DFT results

low-density amorphous structure of InGaZnO4 at 5.53 grams per cubic centimetre, O atom (neighbours Zn at 2.02 Å (which has 3 O), In at 2.14 Å (5 O), In at 2.26 Å (5 O), In at 2.30 Å (6 O); 2.39 Å from the defect) at an O vacancy holding one H (charge +1; as H on metal; the missing O was bonded to 1 In and 2 Zn; nearest metals Zn at 1.5 Å, Zn at 1.6 Å, In at 2.5 Å, Ga at 2.9 Å and Zn at 3.4 Å); r²SCAN (remark: not checked against measurements; a learned potential made the glass; without the cell's charged background, about 0.2 eV higher per unit of positive charge; with the core hole its sign may differ); initial-state O 1s binding-energy shift (relative to its element's mean in the defect-free film) 0.10 eV; initial-state O 1s binding-energy shift (relative to the same atom without the defect) 0.67 eV
amorphous In-Ga-Zn oxide (In:Ga:Zn = 3:1:2), O atom (of a hydroxyl; neighbours Zn at 1.94 Å (which has 4 O), In at 2.23 Å (6 O), Ga at 2.33 Å (5 O); H at 0.980 Å; 0.98 Å from the defect) at interstitial H (charge -1; as a hydroxyl; nearest metals Zn at 2.5 Å, Ga at 2.9 Å, In at 2.9 Å, Ga at 2.9 Å and In at 3.0 Å); r²SCAN (remark: not checked against measurements; a learned potential made the glass; it may ionize in a larger cell; metals trap two of the electrons, and in HSE06 such forms are almost never as stable as charge +1; without the cell's charged background, about 0.2 eV higher per unit of positive charge; with the core hole its sign may differ); initial-state O 1s binding-energy shift (relative to its element's mean in the defect-free film) 1.00 eV; initial-state O 1s binding-energy shift (relative to the same atom without the defect) 1.48 eV